crystal, symmetry, method, lowest zone-center optical phonon frequency (negative if imaginary) [1/cm]
trigonal NbSiC2, P3m1, PET-OMAD-S (machine-learned potential), 75.22
hcp Cu, P63/mmc, GFN1-xTB (tight binding), 66.80